Computed values

B3LYP-D4/C-PCM predicts that the second transition state in the aqueous oxidation of the Ga-As bond of Ga(OH)2(H2O)-AsH2 (a cluster model of GaAs) by H2O2 (2 further explicit waters, etchant at 1 mol/L, multistep oxidation; at this point: Ga-O forms and Ga-As breaks) has a Ga(central)–As(leaving) bond length of 2.565 angstrom, an imaginary frequency magnitude of 80 1/cm, a d(Ga–O) of the forming bond of 2.840 angstrom and a forming bond–leaving group bond angle of 175 degrees.
RPBE//rev-vdW-DF2 predicts that the reaction Ti(CH3CH(CH3)O)2* + H* → Ti(CH3CH(CH3)O)* + CH3CH(CH3)OH* on Si-terminated C49-TiSi2(021) (axes a < c < b) (remark: this method puts whole depositions too far uphill; the surface itself rearranges) has a reaction energy E_rxn, non-interacting separate adsorbates of 0.54 eV.